According to RPBE//r2SCAN+rVV10, the reaction O-SiH2Me* + H2O → O-SiHMe(OH)* + H2 (co-reactant's ligand exchange; following O-H* + SiH3Me → O-SiH2Me* + H2; the grafted Si is bonded to one O of the surface) on SiO2 (amorphous, OH coverage 4.1 nm⁻²) (simulation box cross-sectional area: 1.45 nm2) (remark: not checked against measurements; one patch of a glass that a learned potential made) has a reactant adsorption energy (negative if bound) of -0.26 eV, a reaction energy from separated reactants to separated products of -1.04 eV, a reaction energy at the best site found, after byproduct desorption and relative to the separated reactants of -0.97 eV, a ΔE (separated reactants → adsorbed products, before desorption) of -1.04 eV and an energy required to desorb the gaseous product of 0.00 eV.